Simulation summary

Ba2 Ca1 Cl6 [I4/mmm, no. 139]; GGA-PBE; calculated smallest direct gap: 4.753 eV
ordered Cd0.5Hg0.5S0.25Te0.75 [Pm, no. 6]; GGA-PBEsol; shortest distance from Hg to its first shell of neighbours: 2.572 Å; longest distance from Hg to its first shell of neighbours: 2.840 Å
rhombohedral perovskite CsGeCl3, +0.75% axial strain in the [1-100] direction; GW (G₀W₀@LDA); calculated smallest direct gap: 3.736 eV
cubic ScN; GGA-PBEsol; density of states within about 0.2 eV of the Fermi level: 0.029 states/eV per atom; shear modulus (Hill average): 167.7 GPa; Young's modulus (Hill average): 399.1 GPa; elastic constant C11: 431.1 GPa; elastic constant C12: 106.1 GPa; elastic constant C44: 171.2 GPa
K3Sb2Cl9 [P321], +1.5% biaxial strain in the (0001) plane; optB88-vdW; calculated band gap: 2.49 eV
Ge3 N8 Zr3 [R3, no. 146]; GGA-PBE (remark: doubtful); hole mass (harmonic mean over directions): 2.821 m_e
calcite-type GaBO3, (0001)-plane biaxial strain: +3%; PBE0@PBE; calculated smallest direct gap: 5.694 eV
ordered WS0.5Se0.5Te [P3m1, no. 156]; rev-vdW-DF2; formation energy: -0.35 eV per atom
O1 Zn1 [P42/mnm, no. 136]; BLYP; lowest optical phonon at the zone centre (negative if imaginary): -26.50 cm⁻¹
ordered Ga0.75Al0.25Sb0.75As0.25 [Amm2, no. 38], (001)-plane biaxial strain: +2.4%; LDA; volume: 27.4 Å³ per atom
B3 N2 P1 [Imm2, no. 44]; LDA; volume: 7.5 Å³ per atom
Co3 F12 Te1 [I4/mmm, no. 139]; PBE+U; magnetic moment: 0.31 μB per atom
As7 Ga3 In4 [R3m, no. 160]; r²SCAN; volume: 26.0 Å³ per atom
ordered Ba0.5Sr0.5Hf0.5Ti0.5O3 [P4/mmm, no. 123]; HSE06; calculated band gap: 3.95 eV
ordered GeS0.25Se0.75 [Pm, no. 6], +2% axial strain in the [100] direction; r2SCAN+rVV10; volume: 23.3 Å³ per atom
Ag2 I3 [R-3c, no. 167], pressure: 4.5 GPa; GGA-PBEsol; density of states within about 0.2 eV of the Fermi level: 0.842 states/eV per atom